Within r2SCAN+rVV10, vacancy-compensated La-doped Hf₀.₅Zr₀.₅O₂ (monoclinic, P21/c) with 18.8% La on cation sites and 4.69% vacancies on O sites (stress-free, Hf₁₃Zr₁₃La₆O₆₁ SQS supercell, one configuration) is found to have an effective coordination number of O of 3.1 and a mean bond length of O of 2.150 Å. cyclo[CH₂CH₂CH₂CH₂CH₂CH]* on Rh(211) was studied in rev-vdW-DF2, where its net Bader charge on the adsorbate equals -0.10 e, its work function change on adsorption (one adsorbate per 1.07 nm²) equals -0.60 eV and its highest harmonic wavenumber of the adsorbate equals 2964 cm-1. the 180° domain wall on (010) in polar orthorhombic (Pca21) Hf0.375Zr0.625O2 (with the tetragonal pattern reversed and the polar layers in register, which is locally Pbca, one random arrangement of 168 sites) was studied in LDA on r2SCAN+rVV10 geometries (remark: not checked against measurements), where its wall energy equals -30 mJ/m² and its mean barrier for the wall to move one step, held flat (with oxygen crossing the cation plane) equals 243 mJ/m². Within B3LYP-D4/C-PCM with no outer waters, Cu(C₄H₅O₆)(H₂O)₅⁺ (aq) (octahedral, doublet, ligand bound by 1 carboxyl O, protonated at alcohol O ×2 and carboxyl O; ligand, in any protonation state: L-tartrate) is found to have a bond length from Cu to the ligand's carboxyl O of 1.970 Å, a shortest bond length from Cu to water of 2.031 Å and a longest bond length from Cu to water of 2.352 Å.